First-principles data

| Formula | Case | Method | Remark | Oxygen 1s ionisation energy referred to the adsorbate-free surface's vacuum level after calibration against a single measured line [eV] | O 1s relative binding energy (substrate line set to zero) [eV] |
|---|---|---|---|---|---|
| hydroxyl-terminated α-Al₂O₃(0001) at a bridging OH coverage of 15.3 nm⁻² | surface O atom (bonded to 2 Al, and to Si of the adsorbate; accepting an H bond from O; 0.2 Å above the adsorbate-free surface's top heavy atom) beside the adsorbed product of the step O-H* + SiMe3Cl → O-SiMe3* + HCl, 0.73 nm⁻² coverage | HSE06 ΔSCF on r2SCAN+rVV10 geometries | its lab check passed, but had no case like this; the product may have lower forms | 534.83 | 0.67 |